First-principles data

compound	space group	functional	mean interband ε2 from 800 to 2500 nm
VFe5Al2	I4/mmm	r²SCAN	36
Zr$_{3}$Ni$_{4}$	R-3, no. 148	r²SCAN	45